First-principles data

## tetragonal rutile SnO$_2$, N replacing O (NO), charge +3, spin 1, about C1 symmetry, nucleus: Sn with 5 O at 1.97 to 2.07 Å, 2.56 Å from the atom with the most spin
PBEsol on HSE06 geometries results
remark: this charge is never the stable one; the isotropic part lacks core polarization
a$_{iso}$(¹¹⁹Sn): 7.16 MHz
A$_{dip}$(¹¹⁹Sn) (A∥ = A$_{iso}$ + 2A_dip): -7.04 MHz